Computed values

* Hg3In (100) surface (space group Pmmn), 5.7 Å thin film: PBEsol electron work function 4.1 eV
* MoRu (11-20) surface (space group P-6m2), 9.6 Å thin film: PBEsol electron work function 4.3 eV
* Cu3Al2, film, in (001) orientation,, roughly 8 Å in thickness, corresponding to a {210} face of the cubic parent: PBE electron work function 4.3 eV
* Pt3Au2Cu, film, in (100) orientation,, ca. 9 Å thick, in the ordered crystal's own setting: r2SCAN electron work function 5.3 eV
* K2PdAs2 (space group Cmcm), (100) surface, 9.9 Å film: PBE electron work function 2.9 eV
* VCrCl6, sheet: PBE electron work function 5.8 eV
* InAlSb2 (010) surface (space group Cm), 8.6 Å thin film: PBE electron work function 4.3 eV
* CoCuAl2, film, in (110) orientation,, about 10 Å thick, with indium in place of the outermost aluminum: PBE electron work function 4.3 eV